Simulation summary

At the r²SCAN level, rock-salt CsH in Fm-3m shows a Poisson's ratio (Hill average) of 0.226, a longitudinal speed of sound in a polycrystal of 2.347 km/s, a transverse speed of sound in a polycrystal of 1.397 km/s and an elastic Debye temperature of 144.1 K. At the GGA-PBE level, orthorhombic NbWO4 in Cmmm (-0.8% biaxial strain in the (001) plane) shows a lattice constant a of 6.978 Å, a lattice constant b of 7.044 Å, a lattice constant c of 2.818 Å, a density of 8.170 g/cm³, a mean distance to the nearest neighbour of 1.998 Å and a shortest distance from W to its first shell of neighbours of 1.963 Å. According to WC, rhombohedral Ni3Ag3In2 in R3m (at 3 GPa) has a density of states within about 0.2 eV of the Fermi level of 0.609 states/eV per atom. According to PBE+D3, rhombohedral Ag3SbO3 in R3c has a volume of 15.3 Å³ per atom. According to PET-OMat-S (machine-learned potential), trigonal MnZnPI in P3m1 (remark: not the ground state) has a volume of 22.6 Å³ per atom. At the PBE+U level, orthorhombic Pb4Cr2O7 in Cmce shows a net magnetic moment of 0.00 μB per atom. In the lab, MgTiO3 (R-3) at ambient pressure shows a band gap of 3.7 eV (298 K). According to PBE0, geikielite (MgTiO3) (at 9 GPa) has a calculated band gap of 6.10 eV. At the GGA-PBE level, tetragonal Hf4SnGeSi2O16 in P-4m2 shows a volume of 11.8 Å³ per atom. According to GGA-PBEsol, monoclinic GaAl2BAs4 in Cm (+1.6% uniaxial strain along [100]) has a calculated smallest direct gap of 0.210 eV. When HgTe (F-43m) is measured, the hole mass is 0.5 m_e. At the r²SCAN level, cinnabar-type HgTe shows a hole mass (harmonic mean over directions) of 0.951 m_e. According to PBEsol+D3, rhombohedral SrMgSe2 in R-3m has a lowest optical phonon at the zone centre (negative if imaginary) of 121.8 cm⁻¹. According to GGA-PBEsol, Ti3SiO8 in C2/m (on the lattice of Sn3SiO8) has a hole mass (harmonic mean over directions) of 2.135 m_e.